Relaxed structures from a DFT study of Al on Sn's site in free-standing monolayer SnO

They can include metastable forms and reference structures, such as a clean host or a free molecule. Learned potentials proposed many of the starting structures, and made any amorphous part.

A slab (AlO50Sn49, net moment 1 μB), relaxed in HSE06:
100
Lattice="18.8887 0 0 0 18.8887 0 0 0 18" pbc="T T F"
Sn 1.972 1.636 7.53
Sn 17.002 1.786 7.455
Sn 2.213 17.026 7.518
Sn 13.261 1.773 7.786
Sn 9.43 2.077 7.835
Sn 1.725 5.622 7.784
Sn 13.466 5.586 7.785
Sn 17.098 5.727 7.752
Sn 5.59 9.267 7.829
Sn 13.322 9.459 7.822
Sn 17.057 9.602 7.837
Sn 2.044 13.207 7.764
Sn 17.012 13.336 7.768
Sn 5.58 1.872 7.936
Sn 5.437 5.519 7.888
Sn 9.469 5.598 7.868
Sn 9.428 9.251 7.865
Sn 1.828 9.52 7.855
Sn 9.369 13.13 7.912
Sn 5.729 13.215 7.884
Sn 13.103 13.232 7.878
Sn 9.421 17 7.903
Sn 13.036 17.011 7.945
Sn 16.871 17.017 7.874
Sn 5.705 17.142 7.957
O 18.823 1.304 8.484
O 0.277 17.059 8.514
O 17.133 3.579 8.568
O 1.668 3.557 8.716
O 15.385 1.527 8.835
O 0.083 13.357 8.836
O 2.102 15.101 8.796
O 9.438 0.168 8.883
O 11.355 2.057 8.908
O 13.543 3.612 8.921
O 7.426 5.572 8.877
O 11.612 5.581 8.887
O 13.448 7.527 8.906
O 1.719 7.598 8.92
O 17.078 7.64 8.89
O 11.404 9.318 8.946
O 5.714 11.175 8.902
O 15.061 13.324 8.92
O 13.07 0.036 9.034
O 5.922 0.091 9.003
O 7.569 2.136 8.984
O 3.459 5.567 9.034
O 15.352 5.593 9.027
O 7.496 9.161 8.973
O 3.706 9.393 8.998
O 15.211 9.548 9.028
O 9.359 11.124 9.011
O 13.22 11.333 9.023
O 17.016 11.531 8.983
O 9.408 15.029 9.012
O 17.017 15.21 8.951
O 14.936 16.994 9.022
O 3.531 1.634 9.051
O 18.817 5.593 9.118
O 5.467 7.375 9.066
O 9.518 7.361 9.107
O 18.859 9.615 9.089
O 1.937 11.409 9.054
O 11.217 13.089 9.086
O 3.928 13.177 9.051
O 13.052 15.076 9.102
O 5.677 15.219 9.061
O 7.662 17.02 9.144
O 3.716 17.216 9.09
O 5.388 3.708 9.164
O 9.512 3.942 9.224
O 7.512 13.153 9.152
O 11.19 17.019 9.201
Al 0.043 18.644 9.398
O 17.194 18.284 9.576
Sn 18.844 3.56 9.943
Sn 0.198 15.277 9.924
Sn 15.361 3.586 9.997
Sn 3.461 3.599 10.136
Sn 11.491 3.802 10.149
Sn 11.502 7.442 10.104
Sn 15.246 7.577 10.123
Sn 15.134 11.442 10.147
Sn 7.64 0.126 10.184
Sn 11.252 0.135 10.172
Sn 7.501 3.843 10.227
Sn 7.456 7.371 10.159
Sn 3.586 7.485 10.163
Sn 18.85 7.622 10.171
Sn 7.497 11.15 10.161
Sn 11.306 11.198 10.168
Sn 3.839 11.292 10.162
Sn 0.026 11.537 10.152
Sn 7.553 15.122 10.247
Sn 15.047 15.111 10.162
Sn 3.795 15.176 10.151
Sn 11.206 15.048 10.263
Sn 15.22 18.799 10.261
O 1.392 18.803 10.427
Sn 3.396 18.868 10.545

A slab (AlO50Sn49, net moment 1 μB), relaxed in HSE06:
100
Lattice="18.8887 0 0 0 18.8887 0 0 0 18" pbc="T T F"
Sn 16.658 1.864 7.547
Sn 2.076 16.875 7.454
Sn 16.832 5.64 7.942
Sn 16.989 17.276 7.894
Sn 2.119 1.898 8.022
Sn 1.883 5.561 7.959
Sn 13.172 5.657 8.039
Sn 5.566 9.375 8.049
Sn 13.333 9.635 8.029
Sn 1.822 13.109 8.034
Sn 5.432 13.244 8.014
Sn 17.204 13.327 8.048
Sn 5.678 17.103 7.979
Sn 13.15 1.679 8.129
Sn 9.455 1.869 8.134
Sn 5.781 5.663 8.097
Sn 9.542 5.746 8.101
Sn 1.816 9.267 8.078
Sn 17.054 9.367 8.064
Sn 9.464 9.607 8.06
Sn 9.403 13.243 8.09
Sn 13.404 13.351 8.117
Sn 9.468 16.8 8.129
Sn 5.893 1.888 8.161
Sn 13.216 16.971 8.229
O 0.349 17.707 8.186
O 18.586 1.846 8.614
O 1.798 15.262 8.834
O 3.558 17.359 8.941
O 16.774 3.799 9.022
O 18.816 5.491 9.003
O 1.911 3.676 9.11
O 3.813 5.577 9.138
O 13.207 7.721 9.063
O 11.418 9.724 9.143
O 5.451 11.291 9.136
O 17.177 11.321 9.116
O 11.408 13.236 9.092
O 7.264 13.253 9.132
O 5.37 15.245 9.098
O 17.318 15.368 9.094
O 15.185 1.611 9.162
O 3.984 1.889 9.217
O 13.21 3.61 9.172
O 9.503 3.865 9.225
O 1.841 7.351 9.207
O 16.931 7.431 9.231
O 9.57 7.742 9.208
O 7.494 9.508 9.152
O 15.211 9.502 9.235
O 1.811 11.203 9.182
O 15.446 13.376 9.238
O 7.55 16.812 9.184
O 9.429 18.73 9.153
O 5.857 18.854 9.218
Al 0.049 0.196 9.256
O 5.834 3.837 9.327
O 11.423 5.725 9.328
O 14.919 5.674 9.256
O 7.693 5.801 9.265
O 5.668 7.527 9.285
O 3.673 9.299 9.252
O 18.874 9.253 9.319
O 9.347 11.465 9.325
O 13.449 11.521 9.302
O 3.574 13.245 9.3
O 15.136 17.11 9.29
O 12.993 18.796 9.33
O 11.213 1.845 9.351
O 0.111 13.261 9.424
O 11.276 16.767 9.377
O 7.697 1.897 9.451
O 9.366 14.895 9.451
O 13.378 15.067 9.457
O 1.691 0.652 9.734
O 17.41 18.447 9.837
Sn 18.691 3.56 10.06
Sn 3.581 15.29 10.207
Sn 15.071 3.677 10.304
Sn 18.828 7.298 10.349
Sn 11.432 7.722 10.337
Sn 7.39 11.382 10.331
Sn 0.134 15.219 10.27
Sn 3.647 0.054 10.403
Sn 3.839 3.779 10.367
Sn 11.37 3.755 10.422
Sn 3.739 7.421 10.382
Sn 15.046 7.564 10.353
Sn 7.611 7.664 10.383
Sn 0.013 11.212 10.423
Sn 3.669 11.249 10.379
Sn 15.325 11.412 10.376
Sn 11.418 11.469 10.374
Sn 7.389 15.043 10.381
Sn 15.35 15.234 10.411
Sn 7.621 18.755 10.419
Sn 7.699 3.865 10.48
Sn 11.351 14.965 10.507
Sn 11.231 18.791 10.475
Sn 15.452 18.849 10.546

A slab (AlO50Sn49, net moment 1 μB), relaxed in HSE06:
100
Lattice="18.8887 0 0 0 18.8887 0 0 0 18" pbc="T T F"
Sn 2.175 1.76 7.464
Sn 2.187 17.077 7.479
Sn 16.965 1.71 7.644
Sn 17.09 5.551 7.749
Sn 16.926 17.149 7.654
Sn 13.316 5.576 7.817
Sn 1.852 5.675 7.777
Sn 13.383 9.418 7.813
Sn 5.563 9.45 7.832
Sn 17.036 9.457 7.817
Sn 1.862 13.229 7.774
Sn 13.275 13.293 7.818
Sn 17.031 13.349 7.751
Sn 13.079 1.843 7.897
Sn 9.376 2.015 7.936
Sn 5.526 5.65 7.887
Sn 9.421 5.698 7.891
Sn 9.461 9.416 7.861
Sn 1.736 9.476 7.864
Sn 5.586 13.235 7.89
Sn 9.45 13.173 7.893
Sn 9.392 16.916 7.938
Sn 13.053 17.087 7.896
Sn 5.654 1.834 7.953
Sn 5.679 17.043 7.963
O 0.223 1.564 8.437
O 0.197 17.242 8.439
O 1.925 3.671 8.693
O 1.939 15.19 8.748
O 17.122 3.487 8.787
O 17.047 15.382 8.817
O 9.371 0.031 8.945
O 15.092 1.725 8.865
O 11.436 5.694 8.942
O 13.412 7.482 8.94
O 17.046 7.458 8.853
O 7.524 9.427 8.948
O 11.474 9.403 8.931
O 13.379 11.353 8.92
O 17.003 11.453 8.865
O 15.049 17.175 8.873
O 5.957 0 8.961
O 13.267 3.707 9.049
O -0.001 5.509 9.014
O 15.268 5.481 8.956
O 3.638 5.701 9.049
O 7.422 5.704 8.992
O 1.743 7.575 8.991
O 5.544 7.6 9.02
O 3.631 9.471 8.963
O 5.59 11.296 9.031
O 1.746 11.37 9.017
O 3.689 13.192 9.019
O 7.49 13.17 9.009
O 11.432 13.168 8.991
O 15.189 13.395 8.969
O 18.853 13.396 8.97
O 13.215 15.2 9.015
O 13.035 0.03 9.141
O 3.64 1.641 9.072
O 11.209 1.981 9.134
O 7.571 2.061 9.134
O 5.488 3.749 9.098
O 9.462 7.55 9.083
O 15.242 9.434 9.067
O 18.765 9.475 9.127
O 9.486 11.283 9.062
O 9.464 14.951 9.124
O 5.555 15.122 9.115
O 3.68 17.199 9.078
O 17.184 18.866 9.144
O 9.429 3.965 9.168
O 7.604 16.855 9.155
O 11.204 16.971 9.161
Al 0.119 18.851 9.261
Sn 0.124 3.483 9.904
Sn 0.101 15.395 9.909
Sn 15.223 3.62 10.072
Sn 3.601 3.674 10.128
Sn 11.452 7.541 10.122
Sn 15.24 7.463 10.113
Sn 11.451 11.293 10.124
Sn 15.2 11.41 10.114
Sn 3.645 15.185 10.141
Sn 15.162 15.267 10.077
Sn 7.592 0.013 10.234
Sn 15.115 0.007 10.172
Sn 11.346 3.868 10.234
Sn 18.819 7.482 10.161
Sn 3.649 7.587 10.167
Sn 7.469 7.581 10.16
Sn 3.673 11.333 10.17
Sn 7.504 11.283 10.163
Sn 18.8 11.454 10.159
Sn 11.344 15.045 10.234
Sn 11.177 0.031 10.26
Sn 7.473 3.885 10.259
Sn 7.522 15.01 10.26
O 1.379 18.834 10.41
Sn 3.388 18.869 10.536

A slab (AlO50Sn49, charge -1), relaxed in HSE06:
100
Lattice="18.8887 0 0 0 18.8887 0 0 0 18" pbc="T T F"
Sn 2.348 0.825 7.338
Sn 2.814 16.62 7.362
Sn 16.569 16.565 7.486
Sn 16.97 13.102 7.646
Sn 5.946 1.914 7.818
Sn 1.912 13.267 7.813
O 0.389 0.832 8.004
Sn 17.253 1.822 7.972
Sn 5.739 9.515 8.019
Sn 1.777 9.639 8.005
Sn 16.91 9.559 7.995
Sn 5.844 13.214 8.013
Sn 13.421 5.584 8.149
Sn 17.323 5.63 8.128
Sn 9.522 9.3 8.142
Sn 9.643 13.205 8.117
Sn 5.927 17.067 8.143
Sn 13.143 17.243 8.142
Sn 9.529 2.157 8.239
Sn 5.389 5.48 8.157
Sn 9.408 5.59 8.198
Sn 13.263 9.224 8.157
Sn 9.451 17.074 8.216
Sn 13.24 1.968 8.255
Sn 1.872 5.648 8.26
Sn 13.281 13.221 8.36
O 16.203 14.825 8.598
O 18.282 16.873 8.646
O 18.779 13.19 8.675
O 15.226 17.515 8.779
O 4.972 3.408 8.926
O 1.964 15.199 8.92
O 6.021 0.153 8.972
O 3.742 9.617 9.02
O 3.879 13.251 9.031
O 11.401 5.644 9.086
O 17.176 7.633 9.066
O 16.584 11.589 9.08
O 7.557 2.294 9.185
O 17.487 3.521 9.218
O 15.515 5.516 9.241
O 5.66 7.776 9.225
O 1.715 7.852 9.22
O 15.154 9.294 9.237
O 7.693 9.473 9.245
O 18.695 9.821 9.175
O 13.181 11.104 9.222
O 9.69 11.249 9.195
O 5.776 11.356 9.241
O 1.877 11.511 9.209
O 7.762 13.127 9.209
O 9.518 15.09 9.248
O 3.994 16.986 9.216
Al 18.841 18.488 9.162
O 9.396 0.28 9.271
O 3.052 1.086 9.343
O 15.125 1.893 9.284
O 3.683 5.957 9.3
O 5.863 15.029 9.274
O 13.016 0.113 9.35
O 1.818 3.803 9.381
O 7.093 5.494 9.449
O 9.294 7.331 9.362
O 13.412 7.318 9.43
O 11.362 9.133 9.351
O 11.451 13.267 9.425
O 13.245 15.5 9.397
O 11.341 2.168 9.47
O 13.398 3.902 9.483
O 7.669 17.025 9.507
O 11.131 17.14 9.482
O 17.376 0.471 9.63
O 0.036 5.766 9.644
O 9.435 4.039 9.687
O 14.414 13.22 10.097
Sn 18.784 11.702 10.192
Sn 3.899 15.021 10.246
Sn 0.355 15.749 10.16
Sn 3.484 2.947 10.309
Sn 3.734 7.799 10.327
Sn 3.785 11.419 10.274
O 1.169 17.808 10.257
Sn 15.438 0.037 10.362
Sn 7.538 0.182 10.408
Sn 15.375 3.694 10.439
Sn 7.393 7.536 10.436
Sn 15.366 7.469 10.397
Sn 18.859 7.866 10.423
Sn 7.671 11.301 10.382
Sn 15.122 15.14 10.397
Sn 11.38 7.349 10.469
Sn 11.408 11.221 10.459
Sn 15.041 11.244 10.527
Sn 7.697 15.009 10.462
Sn 11.367 15.232 10.527
Sn 11.264 0.146 10.552
Sn 7.54 3.838 10.631
Sn 0.144 3.897 10.615
Sn 11.463 3.964 10.597
Sn 3.159 18.396 10.662

A slab (AlO50Sn49, charge -1), relaxed in HSE06:
100
Lattice="18.8887 0 0 0 18.8887 0 0 0 18" pbc="T T F"
Sn 2.182 1.568 7.421
Sn 2.187 17.278 7.429
Sn 17.094 1.732 7.665
Sn 17.071 17.143 7.668
Sn 13.321 5.518 7.835
Sn 17.068 5.613 7.836
Sn 17.034 13.283 7.836
Sn 13.298 13.362 7.837
Sn 5.564 1.821 7.949
Sn 13.156 1.805 7.858
Sn 9.353 1.983 7.892
Sn 9.432 5.62 7.903
Sn 5.565 5.69 7.949
Sn 5.656 9.448 7.937
Sn 9.539 9.431 7.899
Sn 13.311 9.432 7.863
Sn 16.965 9.453 7.92
Sn 5.598 13.198 7.949
Sn 9.45 13.26 7.904
Sn 9.362 16.932 7.893
Sn 13.14 17.108 7.858
Sn 1.878 5.725 7.972
Sn 1.755 9.461 8.017
Sn 1.884 13.178 7.971
Sn 5.578 17.061 7.955
O 0.278 1.628 8.571
O 0.27 17.217 8.572
O 15.171 1.698 8.827
O 17.125 3.529 8.783
O 17.082 15.354 8.796
O 15.145 17.199 8.827
O 9.355 0.019 8.907
O 13.328 7.438 8.927
O 13.31 11.423 8.916
O 5.871 -0.001 8.992
O 11.23 1.93 9.038
O 13.309 3.627 9.045
O 15.227 5.486 9.021
O 11.446 5.569 8.96
O 9.539 7.476 9.043
O 16.936 7.53 8.992
O 7.709 9.438 9.041
O 3.695 9.458 9.042
O 9.554 11.386 9.032
O 16.912 11.373 8.998
O 11.445 13.307 8.989
O 15.184 13.4 9.029
O 13.28 15.274 9.028
O 13.092 0.016 9.116
O 3.591 1.667 9.128
O 7.537 2.017 9.077
O 5.493 3.739 9.058
O 1.916 3.93 9.071
O 18.77 5.611 9.141
O 7.463 5.674 9.05
O 3.78 5.807 9.143
O 11.458 9.423 9.063
O 15.08 9.439 9.139
O 3.806 13.093 9.13
O 7.5 13.207 9.056
O 18.752 13.289 9.116
O 1.92 14.938 9.115
O 5.534 15.143 9.067
O 7.558 16.889 9.09
O 11.225 16.995 9.054
O 3.608 17.192 9.131
O 9.419 3.875 9.175
O 1.763 7.587 9.215
O 5.691 7.672 9.152
O 18.744 9.463 9.182
O 5.71 11.224 9.155
O 1.768 11.334 9.224
O 9.437 15.027 9.151
O 17.262 18.872 9.153
Al 0.203 18.868 9.334
Sn 0.091 3.536 10.03
Sn 0.078 15.348 10.036
Sn 15.217 0.003 10.141
Sn 15.255 3.576 10.071
Sn 11.449 7.463 10.142
Sn 11.449 11.398 10.144
Sn 15.22 15.316 10.072
Sn 7.557 0.008 10.196
Sn 11.2 0.019 10.187
Sn 3.66 3.655 10.227
Sn 7.459 3.814 10.246
Sn 11.361 3.763 10.212
Sn 15.126 7.462 10.176
Sn 7.593 7.565 10.216
Sn 7.612 11.313 10.217
Sn 15.104 11.419 10.177
Sn 7.488 15.079 10.246
Sn 11.359 15.14 10.213
Sn 3.686 15.211 10.238
Sn 18.762 7.508 10.287
Sn 3.749 7.617 10.292
Sn 3.759 11.29 10.292
Sn 18.755 11.408 10.284
O 1.378 18.862 10.572
Sn 3.389 18.876 10.579

A slab (AlO50Sn49, charge -1), relaxed in HSE06:
100
Lattice="18.8887 0 0 0 18.8887 0 0 0 18" pbc="T T F"
Sn 1.975 17.693 7.394
Sn 2.199 1.92 7.469
Sn 17.261 16.973 7.56
Sn 9.359 16.773 7.732
Sn 13.082 1.686 7.845
Sn 9.419 1.757 7.818
Sn 13.034 5.613 7.839
Sn 16.852 5.608 7.807
Sn 13.346 17.001 7.767
Sn 5.444 17.087 7.823
Sn 5.613 1.798 7.944
Sn 16.868 1.885 7.869
Sn 2.032 5.6 7.927
Sn 5.856 5.654 7.917
Sn 9.485 5.653 7.893
Sn 16.91 9.237 7.903
Sn 1.836 9.253 7.918
Sn 5.769 9.478 7.873
Sn 9.511 9.645 7.901
Sn 13.21 9.552 7.881
Sn 17.187 13.084 7.906
Sn 5.386 13.282 7.916
Sn 9.367 13.375 7.868
Sn 13.497 13.371 7.851
Sn 1.825 13.091 8.026
O 0.067 17.837 8.484
O 0.289 2.054 8.595
O 11.355 16.758 8.739
O 18.763 5.562 8.85
O 11.522 13.424 8.813
O 17.39 15.251 8.785
O 7.412 16.756 8.776
O 9.392 18.604 8.83
O 13.041 3.629 8.918
O 9.491 3.693 8.934
O 16.75 3.724 8.869
O 13.047 7.609 8.906
O 9.548 7.672 8.923
O 3.811 9.344 8.926
O 15.571 17.269 8.868
O 14.921 1.747 8.965
O 5.807 3.691 9.039
O 14.841 5.606 8.996
O 5.898 7.661 9.048
O 18.779 9.136 9.04
O 17.011 11.124 8.995
O 13.396 11.529 9.016
O 7.289 13.388 8.971
O 5.166 15.279 8.997
O 13.597 15.27 9.029
O 13.137 18.684 9.02
O 5.793 18.828 8.974
O 11.221 1.664 9.069
O 7.667 1.78 9.068
O 3.678 1.876 9.135
O 4.076 5.715 9.065
O 7.699 5.67 9.147
O 16.801 7.383 9.111
O 15.01 9.388 9.103
O 7.737 9.61 9.101
O 11.359 9.726 9.09
O 1.737 11.069 9.141
O 5.67 11.273 9.07
O 9.452 11.664 9.097
O 3.646 12.959 9.109
O 15.437 13.323 9.102
O 1.756 14.945 9.116
O 3.297 17.438 9.116
O 11.28 5.64 9.174
O 1.933 7.425 9.173
O 9.388 15.043 9.231
O 18.784 13.037 9.375
Al 0.091 0.442 9.459
O 2.024 4.18 9.452
O 17.226 0.713 9.621
Sn 0.087 3.7 10.076
Sn 14.942 3.691 10.096
Sn 11.425 11.611 10.144
Sn 11.41 15.136 10.112
Sn 15.455 15.324 10.083
Sn 11.26 18.62 10.076
Sn 7.555 18.721 10.091
Sn 15.296 0.03 10.247
Sn 11.272 3.638 10.182
Sn 7.653 3.669 10.201
Sn 18.823 7.299 10.187
Sn 3.914 7.542 10.201
Sn 14.921 7.462 10.185
Sn 11.313 7.623 10.181
Sn 7.707 7.656 10.205
Sn 3.75 11.165 10.217
Sn 15.196 11.336 10.209
Sn 7.509 11.487 10.205
Sn 7.356 15.157 10.164
Sn 3.452 15.568 10.213
Sn 3.908 3.798 10.3
Sn 18.815 11.017 10.292
Sn 0.038 14.966 10.264
Sn 3.344 0.192 10.581
O 1.351 0.392 10.606

A slab (AlO50Sn49, charge -2, net moment 1 μB), relaxed in HSE06:
100
Lattice="18.8887 0 0 0 18.8887 0 0 0 18" pbc="T T F"
Sn 1.977 1.17 7.391
Sn 2.198 16.947 7.472
Sn 17.262 1.896 7.555
Sn 9.358 2.096 7.732
Sn 5.442 1.771 7.83
Sn 13.344 1.877 7.762
Sn 13.492 5.504 7.849
Sn 13.04 13.247 7.836
Sn 16.851 13.259 7.81
Sn 9.428 17.11 7.814
Sn 13.084 17.184 7.84
Sn 9.366 5.497 7.869
Sn 5.383 5.581 7.92
Sn 17.194 5.785 7.901
Sn 9.504 9.224 7.902
Sn 13.212 9.311 7.88
Sn 5.766 9.398 7.875
Sn 1.841 9.623 7.921
Sn 16.919 9.628 7.903
Sn 5.856 13.223 7.92
Sn 9.487 13.214 7.892
Sn 2.027 13.278 7.935
Sn 16.865 16.987 7.868
Sn 5.615 17.069 7.949
Sn 1.832 5.771 8.025
O 0.069 1.03 8.48
O 0.289 16.817 8.598
O 11.353 2.116 8.736
O 9.399 0.262 8.827
O 7.412 2.102 8.784
O 17.395 3.619 8.779
O 11.512 5.449 8.81
O 15.57 1.605 8.862
O 3.811 9.534 8.934
O 9.543 11.198 8.926
O 13.052 11.253 8.908
O 18.759 13.312 8.857
O 16.746 15.148 8.866
O 9.5 15.174 8.931
O 13.046 15.236 8.909
O 5.793 0.032 8.986
O 13.138 0.191 9.011
O 5.165 3.579 8.998
O 13.595 3.607 9.029
O 7.278 5.478 8.978
O 13.395 7.338 9.024
O 17.025 7.742 8.995
O 18.79 9.733 9.045
O 5.895 11.219 9.048
O 14.847 13.258 8.998
O 5.808 15.185 9.048
O 14.919 17.125 8.962
O 3.3 1.422 9.114
O 1.759 3.91 9.105
O 15.444 5.549 9.095
O 3.646 5.898 9.123
O 9.44 7.209 9.099
O 5.662 7.598 9.063
O 1.747 7.8 9.134
O 11.355 9.143 9.088
O 7.725 9.265 9.103
O 15.019 9.474 9.098
O 16.808 11.482 9.112
O 4.075 13.166 9.068
O 7.7 13.206 9.146
O 3.672 16.991 9.139
O 7.675 17.087 9.06
O 11.229 17.204 9.068
O 9.382 3.826 9.23
O 1.934 11.452 9.176
O 11.285 13.224 9.169
O 18.799 5.827 9.368
O 2.018 14.687 9.471
Al 0.088 18.428 9.459
O 17.222 18.16 9.619
Sn 7.564 0.144 10.091
Sn 11.264 0.251 10.073
Sn 15.456 3.551 10.078
Sn 11.407 3.737 10.112
Sn 11.42 7.261 10.147
Sn 0.08 15.173 10.081
Sn 14.94 15.177 10.094
Sn 3.451 3.296 10.211
Sn 7.356 3.708 10.167
Sn 7.5 7.383 10.205
Sn 15.203 7.53 10.21
Sn 3.75 7.703 10.218
Sn 7.705 11.218 10.206
Sn 11.315 11.241 10.181
Sn 3.914 11.336 10.204
Sn 14.925 11.399 10.186
Sn 18.823 11.57 10.19
Sn 7.662 15.202 10.2
Sn 11.28 15.227 10.178
Sn 15.29 18.845 10.242
Sn 0.043 3.897 10.256
Sn 18.826 7.847 10.29
Sn 3.907 15.073 10.307
O 1.347 18.48 10.609
Sn 3.34 18.673 10.583

A slab (AlO50Sn49, charge -2, net moment 1 μB), relaxed in HSE06:
100
Lattice="18.8887 0 0 0 18.8887 0 0 0 18" pbc="T T F"
Sn 6.163 17.042 7.226
Sn 3.203 17.228 7.345
Sn 2.254 1.202 7.364
Sn 5.813 1.735 7.446
Sn 16.74 16.948 7.434
Sn 5.562 9.599 7.626
Sn 9.567 13.135 7.639
Sn 16.808 13.089 7.558
Sn 5.761 13.506 7.626
Sn 9.646 2.2 7.702
Sn 5.386 5.482 7.708
Sn 9.328 5.637 7.741
Sn 13.281 9.196 7.696
Sn 9.397 9.33 7.663
Sn 17.131 9.522 7.741
Sn 1.896 9.636 7.674
Sn 13.194 13.116 7.669
Sn 13.139 17.214 7.734
Sn 17.263 1.757 7.8
Sn 13.388 5.668 7.836
Sn 1.96 13.691 7.83
Sn 9.543 17.064 7.836
Sn 13.267 2.097 7.916
Sn 1.905 5.559 7.942
Sn 17.354 5.612 7.908
O 0.34 0.859 8.111
O 16.299 15.065 8.118
O 7.604 2.359 8.306
O 6.283 18.817 8.475
O 7.661 13.074 8.648
O 6.216 15.394 8.607
O 5.204 3.371 8.734
O 11.333 5.76 8.68
O 5.555 7.712 8.685
O 7.503 9.529 8.746
O 13.158 11.074 8.716
O 1.949 11.741 8.731
O 18.539 13.464 8.74
O 13.211 15.194 8.742
O 18.379 16.873 8.742
O 9.551 0.385 8.815
O 1.843 7.653 8.83
O 11.316 9.134 8.771
O 15.177 9.341 8.807
O 9.602 11.214 8.768
O 5.591 11.441 8.818
O 9.588 14.967 8.783
O 15.101 17.319 8.801
O 13.052 0.168 8.858
O 7.153 5.536 8.901
O 9.197 7.428 8.899
O 17.273 7.715 8.896
O 3.665 9.63 8.861
O 0.168 9.738 8.913
O 14.943 13.035 8.91
O 11.482 13.125 8.945
O 3.995 13.631 8.868
O 17.487 3.512 8.972
O 15.561 5.614 9.006
O 3.75 5.776 8.973
O 16.955 11.297 8.989
O 11.342 17.078 9.031
O 15.024 1.998 9.102
O 11.462 2.245 9.12
O 1.849 3.781 9.148
O 9.432 3.988 9.109
O 13.406 7.404 9.088
O 13.373 4.104 9.238
O 3.174 1.245 9.277
Al 18.784 18.525 9.331
O 17.139 0.368 9.418
O 0.04 5.73 9.384
O 3.479 17.05 9.418
O 8.303 17.082 9.529
O 1.764 14.764 9.631
Sn 15.054 15.126 9.801
Sn 7.361 3.688 9.929
Sn 7.302 7.56 9.937
Sn 7.525 11.361 9.9
Sn 7.694 0.108 9.988
Sn 11.295 7.451 10.02
Sn 3.754 7.676 9.973
Sn 11.379 11.171 9.956
Sn 15.043 11.198 10.016
Sn 0.033 11.646 9.965
Sn 3.776 11.586 9.952
Sn 7.743 15.111 10.024
Sn 11.4 15.087 10.015
Sn 11.318 0.188 10.102
Sn 3.619 3.138 10.132
Sn 15.363 7.556 10.084
Sn 0.154 7.81 10.145
Sn 18.69 15.219 10.076
Sn 15.185 0.107 10.177
Sn 15.294 3.803 10.211
Sn 11.349 4.048 10.2
Sn 3.698 15.199 10.344
Sn 0.161 3.858 10.361
O 1.01 18.368 10.608
Sn 2.989 18.627 10.774

A slab (AlO50Sn49, charge +1), relaxed in r2SCAN+rVV10:
100
Lattice="18.7767 0 0 0 18.7767 0 0 0 18" pbc="T T F"
Sn 16.621 1.95 7.475
Sn 2.175 16.842 7.478
Sn 13.263 5.669 7.948
Sn 16.837 5.771 7.914
Sn 1.959 13.021 7.915
Sn 5.533 13.122 7.949
Sn 13.083 1.662 8.024
Sn 2.018 1.776 8.002
Sn 1.726 5.549 7.978
Sn 9.532 5.655 8.048
Sn 5.522 9.185 7.991
Sn 9.396 9.394 7.991
Sn 13.272 9.605 7.991
Sn 9.261 13.135 8.048
Sn 17.069 13.241 7.978
Sn 16.775 17.011 8.003
Sn 5.712 17.128 8.025
Sn 5.629 5.542 8.088
Sn 1.795 9.294 8.081
Sn 17.001 9.498 8.081
Sn 13.164 13.247 8.088
Sn 5.798 1.972 8.209
Sn 9.429 1.957 8.156
Sn 9.366 16.834 8.156
Sn 12.996 16.818 8.21
O 18.413 1.565 8.512
O 0.38 17.223 8.512
O 16.736 3.684 8.686
O 2.059 15.107 8.688
O 15.171 1.498 8.98
O 1.65 3.564 9.035
O 13.31 3.595 9.045
O 13.275 7.67 9.015
O 5.521 11.12 9.016
O 5.486 15.195 9.049
O 17.143 15.223 9.038
O 3.626 17.289 8.984
O 3.573 5.476 9.134
O 7.606 5.672 9.127
O 7.444 9.243 9.097
O 11.349 9.545 9.096
O 11.187 13.117 9.128
O 15.219 13.313 9.133
O 9.398 0.008 9.222
O 3.841 1.914 9.229
O 18.598 5.505 9.204
O 11.529 5.668 9.206
O 15.042 5.662 9.236
O 1.725 7.375 9.198
O 9.549 7.539 9.21
O 16.889 7.571 9.191
O 3.659 9.217 9.239
O 15.135 9.574 9.239
O 1.907 11.221 9.192
O 9.245 11.249 9.21
O 17.069 11.416 9.199
O 3.754 13.129 9.237
O 7.267 13.122 9.208
O 0.197 13.286 9.203
O 14.951 16.875 9.231
Al 0.008 0.006 9.322
O 5.797 0.105 9.32
O 11.272 1.9 9.311
O 9.55 3.902 9.338
O 5.541 7.338 9.302
O 13.252 11.45 9.301
O 9.245 14.889 9.337
O 7.524 16.891 9.312
O 12.997 18.686 9.319
O 7.647 2.032 9.443
O 0.009 9.396 9.387
O 11.147 16.76 9.445
O 5.668 3.846 9.477
O 13.124 14.943 9.477
O 1.625 0.56 9.756
O 17.168 18.227 9.757
Sn 18.538 3.485 10.042
Sn 0.256 15.305 10.042
Sn 15.101 3.654 10.173
Sn 3.695 15.136 10.176
Sn 11.439 7.616 10.295
Sn 15.028 7.613 10.347
Sn 3.767 11.178 10.348
Sn 7.355 11.173 10.296
Sn 3.683 3.742 10.419
Sn 11.462 3.796 10.394
Sn 3.635 7.356 10.392
Sn 18.701 7.426 10.431
Sn 7.546 7.479 10.354
Sn 11.247 11.309 10.354
Sn 0.095 11.365 10.431
Sn 15.158 11.434 10.391
Sn 7.334 14.995 10.396
Sn 15.11 15.047 10.419
Sn 7.588 0.02 10.51
Sn 3.637 0.081 10.463
Sn 7.654 3.917 10.525
Sn 11.14 14.873 10.525
Sn 15.158 18.71 10.462
Sn 11.207 18.771 10.51
